## Si-O cleavage by aqueous HF/H$_{3}$PO$_{4}$ in a SiF$_{3}$-OSiH$_{3}$ cluster representing SiO$_{2}$, 3 further explicit waters, etchant at 1 mol/L, its parts already together, associative path
ωB97M-V/C-PCM//B3LYP-D4 results
remark: this method missed its lab check
Gibbs energy of the first intermediate relative to the separated reactants (adduct, 25 °C): 7.5 kJ/mol

## HF$_{2}$⁻-mediated Ge–O bond scission in the GeO$_{2}$ model cluster Ge(OH)$_{3}$-OGe(OH)$_{3}$ in water, 3 further explicit waters, etchant at 1 mol/L, associative path
LC-ωPBE-D3(BJ)/SMD//B3LYP-D4 results
remark: this method missed its lab check
Gibbs energy of the first intermediate relative to the separated reactants (adduct, 25 °C): 5.7 kJ/mol

## Ga–O bond cleavage in the gallium silicate cluster model [Ga(OH)$_{3}$–OSi(OH)$_{3}$]⁻ by aqueous H$_{3}$PO$_{4}$, 3 further explicit waters, etchant at 1 mol/L, a path on which the metal first binds the new group
r2SCAN-D4/SMD//B3LYP-D4 results
remark: this method missed its lab check; includes the metal's uptake of water; the metal may hold too few waters; forms with a further bridge, which can be much lower, were left out
Gibbs energy of the first intermediate relative to the separated reactants (with the bond whole and a new group other than water on the metal, 25 °C): -55.2 kJ/mol
Gibbs energy of the product complex relative to the separated reactants (25 °C): -42.0 kJ/mol

## aqueous-phase oxidation of In(OH)$_{2}$(H$_{2}$O)-PH$_{2}$ (a model cluster for InP) with H$_{2}$O$_{2}$ at the In-P bond, 3 further explicit waters, etchant at 1 mol/L, multistep oxidation
ωB97M-V/SMD//B3LYP-D4 results
remark: this method missed its lab check; includes the metal's uptake of water; the metal may hold too few waters
Gibbs energy of the first intermediate relative to the separated reactants (with the bond whole and no new group other than water on the metal after the oxidant has split, 25 °C): -322.7 kJ/mol
Gibbs energy of the second transition state relative to the separated reactants (In-O forms, 25 °C): -307.7 kJ/mol
Gibbs energy of the second intermediate relative to the separated reactants (with the bond whole and a new group other than water on the metal after the oxidant has split, 25 °C): -323.3 kJ/mol
Gibbs energy of the third transition state relative to the separated reactants (In-O forms and 2 H transfers, 25 °C): -284.8 kJ/mol